DFT (LDA) run on ordered Cs0.5Rb0.5CdP [P4mm], +0.8% biaxial strain parallel to (001) finished: energy relative to the unstrained cell = 0.678 meV/atom, mean in-plane stress, positive in tension = 0.571 GPa
r2SCAN-L run on WVS3Se [P3m1] finished: density of states within about 0.2 eV of the Fermi level = 0.253 states/eV per atom, spin polarisation near the Fermi level = -70.46 %, largest spin moment on one atom = 0.907 μB